DFT results

Calculations on the reaction Si2H6(g) → Si2H5* + H* (dissociative adsorption) at the two atoms of one dimer (bare Si and bare Si) on otherwise bromine-covered silicon (001)-(2×1) surface (periodic surface cell, 2.36 nm²) with transition-state theory on HSE06-D3(BJ)//r²SCAN+rVV10 with a CCSD(T) cluster correction (remark: r2SCAN+rVV10 missed its lab check on barriers) yield a log k (base 10, s⁻¹) referenced to the adsorbed state, T = 800 °C of 11.1 and a log k (base 10, s⁻¹) referenced to the adsorbed state, T = 1000 °C of 11.3.
With transition-state theory on r²SCAN+rVV10, we obtain for the reaction SiH3CH3(g) → SiH2CH3* + H* (dissociative adsorption; SiH2CH3 goes to the C atom and H to the Si atom) at the two atoms of one dimer (bare Si and bare C) on clean Si(001) 2×1 (periodic surface cell, 2.36 nm²) (remark: this method missed its lab check on barriers) a log k (base 10, s⁻¹) referenced to the adsorbed state, T = 800 °C of 11.4 and a log k (base 10, s⁻¹) referenced to the adsorbed state, T = 1000 °C of 11.4.
Calculations on the etch step (*O)2SiF2 + HF(g) + HF(g) → (*O)SiF3 + *OH + HF(g) (HF breaking the Si-O back bond, with a second HF as the proton's relay) on F/SiO₂(0001) (α-quartz, F coverage 9.7 nm⁻²) (supercell cross-section 1.44 nm²) with transition-state theory on rev-vdW-DF2//r²SCAN+rVV10 (remark: r2SCAN+rVV10 missed its lab check on barriers) yield a decadic logarithm of the barrier-crossing rate constant in s⁻¹ from the adsorbed state at 25 °C of -3.0, a decadic logarithm of the barrier-crossing rate constant in s⁻¹ from the adsorbed state at 250 °C of 2.5 and a decadic logarithm of the barrier-crossing rate constant in s⁻¹ from the adsorbed state at 600 °C of 5.4.
Calculations on the etch step *MoO2Cl + *Cl → MoO2Cl2(g) (the Mo is an adatom, and takes Cl from the terrace) on Mo(110) + 3.6 Cl nm⁻² (terrace) (1.12 nm^2 surface supercell) with transition-state theory on RPBE//r²SCAN+rVV10 (remark: not checked against measurements; the products lie above the transition state) yield a log10 of the rate constant for crossing the barrier (in s⁻¹) at 25 °C of 2.8, a log10 of the rate constant for crossing the barrier (in s⁻¹) at 250 °C of 7.0 and a log10 of the rate constant for crossing the barrier (in s⁻¹) at 600 °C of 9.3.
Calculations on the reaction SiH3* + H* → SiH2* + H2(g) (elimination from an adsorbed fragment; the group's H leaves with the other site's H, and its Si atom bonds to that site) at neighbouring atoms of two dimers in one row (Ge-SiH3 and Ge-H) on otherwise hydrogen-covered silicon (001)-(2×1) surface (periodic surface cell, 2.36 nm²) with transition-state theory on rev-vdW-DF2//r²SCAN+rVV10 (remark: not checked against measurements) yield a log10 of the rate constant in s⁻¹ at 400 °C of -2.3, a log10 of the rate constant in s⁻¹ at 600 °C of 1.7, a log10 of the rate constant in s⁻¹ at 800 °C of 4.2 and a log10 of the rate constant in s⁻¹ at 1000 °C of 5.9.
Calculations on the reaction H* + H* → H2(g) (recombinative desorption) at two bonded surface atoms (Ga-H and As-H) on otherwise clean GaAs(111)A-2×2 (periodic surface cell, 1.66 nm²) with transition-state theory on ωB97M-V//r²SCAN+rVV10 (remark: r2SCAN+rVV10 missed its lab check on barriers; a higher saddle may lie on the way) yield a log10 of the rate constant in s⁻¹ at 400 °C of 1.9, a log10 of the rate constant in s⁻¹ at 550 °C of 3.9 and a log10 of the rate constant in s⁻¹ at 700 °C of 5.4.
With transition-state theory on HSE06-D3(BJ)//r²SCAN+rVV10, we obtain for the reaction N-BCl2* + NH3 + NH3 → N-BCl(NH2)* + NH3·HCl (co-reactant's ligand exchange; following N-H* + BCl3 → N-BCl2* + HCl; the grafted B is bonded to one NH of the surface) on β-Si₃N₄(0001) bearing 6.0 NH₂ groups and 6.0 NH groups per nm² (periodic surface cell, 1.50 nm²) (remark: r2SCAN+rVV10 missed its lab check on barriers; the products lie above the transition state) a log k (base 10, s⁻¹) referenced to the adsorbed state, T = 100 °C of 7.8, a log k (base 10, s⁻¹) referenced to the adsorbed state, T = 200 °C of 8.8, a log k (base 10, s⁻¹) referenced to the adsorbed state, T = 300 °C of 9.5 and a log k (base 10, s⁻¹) referenced to the adsorbed state, T = 400 °C of 10.0.
Calculations on the reaction HfCl3* → HfCl2* + Cl* (further dissociation; following HfCl4 → HfCl3* + Cl*; the grafted Hf is bonded to three O of the surface) on TiO₂ (anatase, clean (101) surface) (periodic surface cell, 1.16 nm²) with transition-state theory on rev-vdW-DF2//r²SCAN+rVV10 (remark: not checked against measurements) yield a log10 of the rate constant in s⁻¹ at 100 °C of 10.5, a log10 of the rate constant in s⁻¹ at 200 °C of 10.9, a log10 of the rate constant in s⁻¹ at 300 °C of 11.1 and a log10 of the rate constant in s⁻¹ at 400 °C of 11.3.
Calculations on the reaction Ga(CH3)2* + H* → GaCH3* + CH4(g) (elimination from an adsorbed fragment; the group's CH3 leaves with the other site's H) at neighbouring atoms of two dimers in one row (Ge-Ga(CH3)2 and Ge-H) on otherwise hydrogen-covered germanium (001)-(2×1) surface (periodic surface cell, 2.56 nm²) with transition-state theory on HSE06-D3(BJ)//r²SCAN+rVV10 (remark: not checked against measurements) yield a log10 of the rate constant in s⁻¹ at 300 °C of -1.8, a log10 of the rate constant in s⁻¹ at 400 °C of 0.4 and a log10 of the rate constant in s⁻¹ at 500 °C of 2.0.
Calculations on the etch step *AgCl + *Cl → AgCl2(g) (the Ag is an adatom, and takes Cl from the terrace) on Ag(111) + 0.9 Cl nm⁻² (terrace) (1.15 nm^2 surface supercell) with transition-state theory on r²SCAN+rVV10 (remark: not checked against measurements; the products lie above the transition state; the saddle may be that of another motion) yield a log10 of the rate constant for crossing the barrier (in s⁻¹) at 25 °C of 11.4, a log10 of the rate constant for crossing the barrier (in s⁻¹) at 250 °C of 11.9 and a log10 of the rate constant for crossing the barrier (in s⁻¹) at 600 °C of 12.1.
With transition-state theory on rev-vdW-DF2//r²SCAN+rVV10, we obtain for the etch step *PtBr + *Br → PtBr2(g) (the Pt is an adatom, and takes Br from the terrace) on Pt(111) + 0.9 Br nm⁻² (terrace) (1.07 nm^2 surface supercell) (remark: not checked against measurements; a higher saddle may lie on the way; its electronic state is in doubt; the products lie above the transition state) a log10 of the rate constant for crossing the barrier (in s⁻¹) at 25 °C of 10.3, a log10 of the rate constant for crossing the barrier (in s⁻¹) at 250 °C of 11.3 and a log10 of the rate constant for crossing the barrier (in s⁻¹) at 600 °C of 11.9.
With transition-state theory on rev-vdW-DF2//r²SCAN+rVV10, we obtain for the etch step *Al + *OH + HF(g) + NH3(g) → *Al-F + H2O(g) + NH3(g) (HF turning OH into H2O, with NH3 as the proton's relay) on AlN(0001), with OH on three in four of the top Al atoms and H2O on the rest (1.00 nm² cell) (remark: not checked against measurements; a barrierless path may exist; a higher saddle may lie on the way; other bonds change too; the polar slab has an unscreened field; the products lie above the transition state; the saddle covers only a later part of the step; the surface is metastable, as it has a lower form) a barrier-crossing rate constant from the first point on the reaction path at 25 °C, expressed as log10(k/s⁻¹) of 0.7, a barrier-crossing rate constant from the first point on the reaction path at 250 °C, expressed as log10(k/s⁻¹) of 6.1 and a barrier-crossing rate constant from the first point on the reaction path at 600 °C, expressed as log10(k/s⁻¹) of 9.0.